ωB97M-V//ωB97X-D3(BJ) predicts that the gas-phase EI fragmentation pathway Si2H5 + e⁻ → [SiH2]⁺ + SiH3 + 2e⁻ (remark: not checked against measurements) has a thermochemical threshold energy at 0 K of 11.35 eV.
B2GP-PLYP-D3(BJ)//ωB97X-D3(BJ) predicts that the loss of F⁻ from GeFI3 on gas-phase electron attachment to leave neutral GeI3 (remark: not checked against measurements) has a thermochemical threshold energy at 0 K of 1.40 eV.
ωB97M-V//ωB97X-D3(BJ) gives the gas-phase ion-pair formation e⁻ + ZnCl2(PH3) → ZnCl(PH3)⁺ + Cl⁻ + e⁻ (remark: not checked against measurements) a thermochemical threshold energy at 0 K of 7.12 eV.
r²SCAN-D4//ωB97X-D3(BJ) predicts that the gas-phase ion-pair formation e⁻ + NbF5(NH3) → NbF5⁻ + NH3⁺ + e⁻ (remark: not checked against measurements) has a thermochemical threshold energy at 0 K of 9.56 eV.
PBE0-D3(BJ)//ωB97X-D3(BJ) predicts that the gas-phase dissociative electron attachment e⁻ + Si(O)MeF → Si(O)Me⁻ + F (remark: not checked against measurements) has a thermochemical threshold energy at 0 K of 4.46 eV.
B2GP-PLYP-D3(BJ)//ωB97X-D3(BJ) predicts that the gas-phase dissociative electron attachment e⁻ + Zn(Me-amd)2 → Zn(Me-amd)⁻ (rearranged) + Me-amd (Me-amd: N,N'-dimethylacetamidinato) (remark: not checked against measurements) has a thermochemical threshold energy at 0 K of 2.49 eV.
PBE0-D3(BJ)//ωB97X-D3(BJ) gives the gas-phase dissociative electron attachment e⁻ + Mg(SiH3)2 → Mg(SiH3)⁻ + SiH3 (remark: not checked against measurements) a thermochemical threshold energy at 0 K of 1.21 eV.
B2GP-PLYP-D3(BJ)//ωB97X-D3(BJ) gives the gas-phase ion-pair formation e⁻ + SiEtCl2 → SiCl2⁻ + C2H5⁺ + e⁻ (remark: not checked against measurements) a thermochemical threshold energy at 0 K of 8.83 eV.